{"compound": "Mn2CoNi", "space_group": "Pmmm", "method": "GGA-PBEsol", "magnetic moment [Bohr magnetons per atom]": 0.0}
{"compound": "NbReS4", "system": "free-standing 2D crystal, biaxial strain ε_∥ = +2.4%", "method": "r²SCAN", "ionization potential (IP) [eV]": 5.8}
{"compound": "TaNbSe5", "space_group": "Cm, no. 8", "method": "AM05", "computed band gap E_g [eV]": 0.5}
{"compound": "PbZnSe2", "system": "free-standing 2D crystal, biaxial strain ε_∥ = +1.5%", "method": "GGA-PBE", "lowest ω_opt(Γ) (< 0 if imaginary) [1/cm]": 14.66}